Computed values

At the MACE-MPA-0 (machine-learned potential) level, fluorite-type niobium dihydride (remark: without LO-TO splitting) shows a highest phonon wavenumber at q = 0 (without LO–TO splitting) of 1322 cm⁻¹.
At the DFT (PBE) level, wurtzite aluminium phosphide (P63mc) shows an orientationally averaged effective hole mass (harmonic average) of 0.438 m₀, a Voigt–Reuss–Hill shear modulus of 45.66 GPa, a Young's modulus (Voigt–Reuss–Hill average) of 115.7 GPa, an elastic stiffness c11 of 150.0 GPa and an elastic stiffness c12 of 56.20 GPa.
According to MACE-MPA-0 (machine-learned potential), MgCuZn2O4 (Cm) has a lowest optical phonon frequency at Γ (imaginary shown as negative) of 84.69 cm⁻¹.
According to DFT (PBEsol), orthorhombic InNi2Sb (Immm) has a DOS within ~0.2 eV of E_F of 0.560 states/eV per atom and a mean Fermi speed of 4.777 10⁵ m/s.
According to PBE+D3(BJ), tetragonal SnS2 (tin(IV) sulfide) (I-42d) has an energy per atom referenced to the Fd-3m structure of 109.0 meV/atom.
At the r2SCAN meta-GGA level, cubic SnHgAg2 (F-43m) shows a heat of formation of 0.18 eV/atom.
At the DFT-LDA level, monoclinic ordered VTa0.5Nb0.5O4 (C2/m) shows a net magnetization of 0.30 μB/atom.
At the r2SCAN meta-GGA level, trigonal Mo2TaN3 (P-3m1) (at a pressure of 9 GPa) shows a volume change of -2.497 %.
At the GW (G₀W₀@PBE) level, orthorhombic ordered Sn0.5Ge0.5O2 (Cmmm) (biaxially strained by -0.5% in the (001) plane) shows a calculated bandgap energy of 2.72 eV.
According to DFT-LDA, PbSiCSn (P3m1) has a DOS within ~0.4 eV of E_F of 0.342 states/eV per atom.
At the DFT (PBE) level, cubic NbBiK2O6 (Fm-3m) (keeping the K2TaNbO6 lattice) (remark: without LO-TO splitting) shows a highest phonon wavenumber at q = 0 (without LO–TO splitting) of 864 cm⁻¹.
According to DFT-LDA, trigonal Sn8C7Ge (P3m1) (remark: doubtful) has a DOS within ~0.4 eV of E_F of 0.121 states/eV per atom.
At the SevenNet-0 (machine-learned potential) level, rhombohedral ordered Ta0.2Nb0.8N (R-3m) (at a pressure of 4 GPa) shows a V/N of 10.9 A^3/atom.
According to PET-MAD-S 1.6 (machine-learned potential), trigonal SnInAg2 (P3m1) has a heat of formation of 0.11 eV/atom.
At the DFT-LDA level, orthorhombic NbSi (Cmmm) shows a lowest optical phonon frequency at Γ (imaginary shown as negative) of -79.90 cm⁻¹.
According to vdW-DF2, PdAg3Sn4 (P2/m) has a V/N of 27.0 A^3/atom.